## Ti8In2C3N3 (P-3m1)
v2-sregTM results
electronic DOS in a window of about ±0.4 eV centered on the Fermi energy: 0.342 states/eV per atom

## NaCuBrI (P3m1), (11-20) surface, 6.5 Å thick film
DFT-HSE06 results
theoretical energy band gap: 4.0 eV

## Ir3Co4Pt (P4mm), Zn substituting for Ir (site 2 of 3), 16.7% Zn
BEEF-vdW results
electronic DOS in a window of about ±0.4 eV centered on the Fermi energy: 1.241 states/eV per atom
electron spin polarization in an energy window around E_F: -27.48 %
total spin magnetic moment of the cell: 12.49 Bohr magnetons
largest atomic spin magnetic moment: 1.721 Bohr magnetons

## Sr2UCu2S5 (C2/m), neutral Sr vacancy (V_Sr), supercell of 30 atoms
CAM-B3LYP results
remark: doubtful
theoretical widest band gap in the vicinity of the Fermi level: 3.009 eV
theoretical energy gap between occupied and unoccupied states: 3.009 eV

## TiAu3Zn2 (P4/mmm), (110) surface, 10.8 Å film
PET-OMat-S (machine-learned potential) results
surface energy: 1.0 J/m^2

## Ti6WO12 (R-3)
DFT-HSE06 results
theoretical energy band gap: 0.0 eV

## SrCaSO (I4_1md)
MACE-MPA-0 (machine-learned potential) results
remark: doubtful: the cell and its end members may not have kept one structure
alloy formation enthalpy from the I41/amd parent compounds SrCaO2 and SrCaS2: 122.6 meV per atom

## La6AgIn5 (Cmmm), (100) surface, 8.2 Å film
DFT-PBEsol results
electronic DOS in a window of about ±0.2 eV centered on the Fermi energy: 1.285 states/eV per atom

## UReB4 (Cmmm), (010) surface, 13.9 Å film
DFT-HSE06 results
remark: doubtful: it includes the strain energy of another functional's geometry
surface energy: 3.0 J/m^2

## Mn5Ge (Cmmm), (100) surface, 5.6 Å thick film
DFT-PBEsol results
remark: doubtful
electronic DOS in a window of about ±0.2 eV centered on the Fermi energy: 1.043 states/eV per atom
electron spin polarization in an energy window around E_F: -13.08 %
largest atomic spin magnetic moment: 3.064 Bohr magnetons

## Fr2TaOCl5 (I4mm)
DFT-HSE06 results
electron effective mass: 1.85 m_0

## MnZnF4 (Pnc2)
PBEsol+DMFT results
remark: not the ground state
largest screened d-shell local moment in the paramagnetic phase: 4.922 Bohr magnetons
maximum instantaneous local moment of a d shell: 4.929 Bohr magnetons